Mode I cleavage on (10-11) in rhenium (space group P6<sub>3</sub>/mmc, No. 194) (bulk interplanar distance at the cut d = 1.75 Å) was studied in DFT-r2SCAN (remark: in r2SCAN the structure is unstable, or nearly so, even before it's strained), where its number of broken bonds per unit area equals 50.2 per nm² and its longitudinal modulus along the plane normal equals 619 GPa.
Mode I cleavage on (100) in silicon(IV) oxide (space group P4<sub>2</sub>/mnm, No. 136) (rutile structure, cleaved between atomic layers 0.47 Å apart, both surfaces O-terminated) was studied in DFT-r2SCAN, where its number of broken bonds per unit area equals 17.9 per nm² and its longitudinal modulus along the plane normal equals 448 GPa.
Cleavage on the (010) plane of Mo2C (space group Pbcn) (ζ-Fe2N-type structure, axes a < c < b, cut between atomic planes 1.54 Å apart, with Mo and C outermost on both sides) was studied in DFT-r2SCAN, where its number of broken bonds per unit area equals 16.3 per nm² and its longitudinal modulus along the plane normal equals 504 GPa.
Mode I cleavage on (01-12) in tungsten monocarbide (space group P-6m2, No. 187) (structure type: WC, bulk layer spacing at the cut: 0.41 Å, terminations of the two faces: C/W) was studied in DFT-r2SCAN, where its number of broken bonds per unit area equals 35.6 per nm² and its longitudinal modulus along the plane normal equals 916 GPa.
Mode I cleavage on (10-11) in vanadium disilicide (space group P6<sub>2</sub>22, No. 180) (C40 structure, corrugated cleavage plane with the two sides interlocking by 0.03 Å, Si-terminated on both sides) was studied in DFT-r2SCAN (remark: this cut was chosen for its relaxed work, and a flat one may break fewer bonds), where its number of broken bonds per unit area equals 59.3 per nm².